1. Tl<sub>9</sub>InTe<sub>6</sub> (I4/m, #87): r2SCAN+rVV10 average volume per atom 31.7 Å³/atom
2. MnGe (P213): PBEsol ρ<sub>calc</sub> 8.26 g/cc, E<sub>hull</sub> (compound itself excluded from the hull) -6 meV atom⁻¹, N(E<sub>F</sub>) 0.68 per eV per atom
3. Co<sub>2</sub>FeRuS<sub>5</sub> (C2/m, #12): r2SCAN+rVV10 enthalpy of formation -0.44 eV/atom
4. Cu4Ti3O8 (P2/c): r2SCAN shear modulus 39 GPa, modulus of elasticity in tension 104 GPa
5. (21-30) Nb<sub>2</sub>Mn<sub>3</sub>Be surface (P6<sub>3</sub>/mmc, #194): r2SCAN specific surface energy 2.43 J/m²
6. ordered K<sub>2</sub>Hg<sub>0.5</sub>Cd<sub>0.5</sub>As<sub>0.5</sub>P<sub>0.5</sub> (R3m, #160): r2SCAN magnetic moment per atom 0.00 Bohr magnetons per atom
7. Hf<sub>6</sub>Ti<sub>20</sub>FeC<sub>27</sub> (Fm-3m, #225): r2SCAN average volume per atom 10.6 Å³/atom
8. FeNb<sub>2</sub>O<sub>7</sub> (Cmmm, #65): r2SCAN+U+rVV10 average volume per atom 12.5 Å³/atom
9. Ti<sub>2</sub>VTeSe<sub>4</sub> (P-1, #2): r2SCAN+rVV10 largest atomic magnetic moment 2.36 Bohr magnetons, saturation magnetization 0.00 T, spin polarization ratio at the Fermi energy (absolute value) 0.00 %, ferromagnetic stabilization energy relative to the lowest competing magnetic order -13 meV per magnetic atom
10. Te2Se2O3 (P1): r2SCAN+rVV10 theoretical band gap E<sub>g</sub> 1.35 eV
11. ScVAsSe<sub>2</sub> (C2/m, #12): r2SCAN+rVV10 largest atomic magnetic moment 1.87 Bohr magnetons, saturation magnetization 0.00 T, spin polarization ratio at the Fermi energy (absolute value) 0.00 %, ferromagnetic stabilization energy relative to the lowest competing magnetic order -48 meV per magnetic atom
12. FePd<sub>6</sub>Ag (Fm-3m, #225): r2SCAN shear modulus 54 GPa, modulus of elasticity in tension 146 GPa